Q: What does PBEsol give for a neutral iridium antisite on the silicon site in orthorhombic IrPtGeSi [#26] (supercell size: 32 atoms)?
A: The mean density of states in a window of roughly ±0.4 eV centred on E_F is 0.366 states/eV per atom.

Task: estimate the GFN1-xTB (tight binding) result for substitutional aluminum on the silicon site (next to 4 C) in trigonal Ge2SiC [#156] (1/8 substitution).
Answer: mean density of states in a window of roughly ±0.4 eV centred on E_F 0.110 states/eV per atom

Task: estimate the PBE result for orthorhombic Ta5Si3 [#69].
Answer: mean density of states in a window of roughly ±0.4 eV centred on E_F 0.366 states/eV per atom

Q: What does PBEsol give for hexagonal TiMn2 [#194]?
A: The mean density of states in a window of roughly ±0.4 eV centred on E_F is 1.281 states/eV per atom.

Task: estimate the LDA result for a neutral vacancy on the molybdenum sublattice (site 1 of 3) in orthorhombic TiMo3S4Se4 [#25] (supercell size: 24 atoms).
Answer: mean density of states in a window of roughly ±0.4 eV centred on E_F 0.184 states/eV per atom

Task: estimate the r²SCAN result for W2MoGeSi5 [Cm].
Answer: mean density of states in a window of roughly ±0.4 eV centred on E_F 0.110 states/eV per atom

Task: estimate the PBEsol result for hexagonal Nb5VN6 [#174].
Answer: mean density of states in a window of roughly ±0.4 eV centred on E_F 0.234 states/eV per atom

Task: estimate the rVV10 result for monoclinic HfZr3Si4 [#6].
Answer: mean density of states in a window of roughly ±0.4 eV centred on E_F 0.292 states/eV per atom

Q: What does r²SCAN give for rhombohedral AgInTe2 [#166]?
A: The mean density of states in a window of roughly ±0.4 eV centred on E_F is 0.427 states/eV per atom.

Q: What does PBEsol give for a neutral platinum antisite on the scandium site in cubic CaScPt4 [#216] (supercell size: 24 atoms)?
A: The mean density of states in a window of roughly ±0.4 eV centred on E_F is 0.664 states/eV per atom.

Task: estimate the LDA result for rhombohedral PtTe [#166].
Answer: mean density of states in a window of roughly ±0.4 eV centred on E_F 0.458 states/eV per atom

Task: estimate the PBEsol result for substitutional bismuth on the molybdenum site in hexagonal Mg2MoN2Cl [#187] (1/4 substitution).
Answer: mean density of states in a window of roughly ±0.4 eV centred on E_F 0.220 states/eV per atom

Q: What does LDA give for PdTeSe [P3m1]?
A: The mean density of states in a window of roughly ±0.4 eV centred on E_F is 0.408 states/eV per atom.

Q: What does PBE give for a neutral vacancy on the germanium sublattice in tetragonal Ni6GeSi [#123] (supercell size: 32 atoms) (remark: doubtful)?
A: The mean density of states in a window of roughly ±0.4 eV centred on E_F is 0.788 states/eV per atom and the spin polarization P close to the Fermi level is -20.23 %.

Task: estimate the r²SCAN result for cubic Mo4GaS8 (remark: doubtful).
Answer: mean density of states in a window of roughly ±0.4 eV centred on E_F 0.346 states/eV per atom and spin polarization P close to the Fermi level -42.34 %

Task: estimate the PBE result for tetragonal Sr3NbTi2O9 [#123].
Answer: mean density of states in a window of roughly ±0.4 eV centred on E_F 0.182 states/eV per atom